DFT results

TM predicts that TaW2B4 (space group Immm) has a DOS within ~0.2 eV of E$_{F}$ of 0.304 states/eV per atom.
MACE-MPA-0+D3(BJ) (machine-learned potential) predicts that ZnAlGaSe$_{4}$ (zinc aluminum gallium selenide) (space group Imma, No. 74) has a transverse acoustic velocity v$_{T}$ in polycrystalline form of 2.393 km/s and a Debye temperature derived from elastic moduli of 288.4 K.
hybrid DFT (HSE06) predicts that the (100) facet of Li$_{2}$ZrO$_{3}$ (lithium zirconium oxide) (space group Cmmm, No. 65) (6.3 Å thick film) has an electron affinity (EA) of 2.0 eV.
DFT (r2SCAN) predicts that Ba5Bi2P (space group P-1) has a DOS within ~0.4 eV of E$_{F}$ of 0.565 states/eV per atom.
DFT-PBEsol predicts that the (100) facet of Au4CeZn2 (space group I4/mmm) (3.5 Å slab) has a magnetization M of 0.2 μB per atom.
r²SCAN+D3(BJ) gives HfZrTaS$_{6}$ (hafnium zirconium tantalum sulfide) (space group P312, No. 149) a unit-cell parameter a of 6.134 Å, a c-axis length of 5.874 Å, a D$_{calc}$ of 5.579 g/cm³, a ⟨d$_{NN}$⟩ of 2.488 Å and a mean interlayer distance of 5.874 Å.
HSE06+D3(BJ) predicts that a sheet of TiS$_{2}$ (titanium sulfide) (space group R3m, No. 160) (thickness of 5 layers) (remark: doubtful: this k-mesh is coarse for a metal) has an electron affinity (EA) of 5.7 eV.
SOGGA11 gives Ba6ZrO8 (space group Fm-3m) a heat of formation of -2.4 eV/atom.
BLYP gives the Sc-Zr-Ru-Ir compound ScZrRuIr (space group F$\bar{4}$3m, No. 216) a DOS within ~0.4 eV of E$_{F}$ of 0.388 states/eV per atom.
DFT (r2SCAN) gives CaCoNiSi$_{2}$ (calcium cobalt nickel silicide) (space group I$\bar{4}$m2, No. 119) a heat of formation of -0.6 eV/atom.
DD-PBE0 gives KNa$_{2}$AsS$_{4}$ (space group I$\bar{4}$2m, No. 121) a calculated widest gap in the density of states around E$_{F}$ of 4.125 eV and a calculated highest occupied to lowest unoccupied eigenvalue gap of 4.125 eV.
HISS predicts that a neutral Mg-on-P antisite in a sheet of CaMgP2Se6 (30-atom cell) (remark: doubtful) has an ionization energy of 6.4 eV.
BLYP gives the Mo-Ru-Co compound Mo$_{2}$Ru$_{3}$Co$_{2}$ (space group P3m1, No. 156) (remark: doubtful: it includes the strain energy of another functional's geometry) a heat of formation of 0.2 eV/atom.
hybrid DFT (HSE06) gives a (100) film of Zr-In compound ZrIn$_{3}$ (thickness t ≈ 11 Å) a calculated VBM–CBM gap of 0.0 eV.
r²SCAN+SOC gives C substituting for N (site 8 of 8) in Ta2W5MoN8 (space group P1) (1 in 16) (remark: doubtful: it includes the strain energy of another functional's geometry) a substitutional energy of -0.2 eV.
DFT (r2SCAN) predicts that YNi4B (space group P6/mmm) has a unit-cell parameter a of 4.950 Å and a c-axis length of 6.880 Å.
DFT-PBEsol gives V$_{Se}^{0}$ in a sheet of Hf$_{5}$S$_{8}$Se$_{2}$ (supercell size: 30 atoms, reference: pure elements) a defect formation enthalpy ΔH$_{f}$ of 3.2 eV.
PBEsol+DMFT predicts that the (100) facet of Ca-Nb-Ir-Al compound CaNbIr$_{2}$Al (space group I$\bar{4}$m2, No. 119) (8.3 Å thick film) has a maximum PM-phase persistent d-shell moment of 0.420 μB, a largest instantaneous d-electron local moment of 1.805 μB and a ratio of the quasiparticle effective mass to the band mass of 1.127.
DFT-PBEsol predicts that Ge$_{Ni}$ (next to 4 Mn, 4 Ni and 4 Pt) in Mn-Fe-Pt-Ni compound Mn$_{2}$FePt$_{3}$Ni$_{6}$ (space group P4/mmm, No. 123) (1 of 24 replaced) has a DOS within ~0.4 eV of E$_{F}$ of 0.856 states/eV per atom, a spin polarisation in the vicinity of the Fermi level of -8.45 % and a highest spin magnetic moment among all atomic sites of 3.402 μB.
PET-OMAD-S (machine-learned potential) gives Ta$_{Hf}^{0}$ (site 1 of 3) in Hf-Ta-Ru compound Hf$_{5}$TaRu$_{6}$ (space group Immm, No. 71) (supercell size: 24 atoms, reference: pure elements) a defect formation enthalpy ΔH$_{f}$ of 1.0 eV.
DFT (r2SCAN) predicts that Pd2Rh2Ni (space group Cm) has an average distance d$_{avg}$ from Rh to the 12 nearest atoms of 2.697 Å and an average distance d$_{avg}$ from Pd to the 12 nearest atoms of 2.706 Å.
DFT-PBEsol gives the (101) facet of LiYF$_{4}$ (lithium yttrium fluoride) (space group I4$_{1}$/a, No. 88) (9.3 Å thick film) (remark: doubtful: the cell's symmetry or starting geometry may have kept it from a lower structure) an electron affinity (EA) of 1.4 eV.
v2-sregTM gives the Pd-Au-In compound PdAu$_{12}$In$_{6}$ (space group R$\bar{3}$, No. 148) a DOS within ~0.4 eV of E$_{F}$ of 0.291 states/eV per atom.
DFT-PBEsol predicts that Bi$_{Ca}$ in CaMgSc$_{4}$O$_{8}$ (calcium magnesium scandium oxide) (space group R3m, No. 160) (1 of 4 replaced) has a substitutional energy of 6.8 eV.